ZrSi2 (space group No. 63), vacancy-mediated In diffusion, on Si's site, paired with a vacancy of Si, axes c < a < b by PBEsol on r2SCAN geometries (remark: not checked against measurements) => vacancy–solute binding energy, positive for attraction -0.08 eV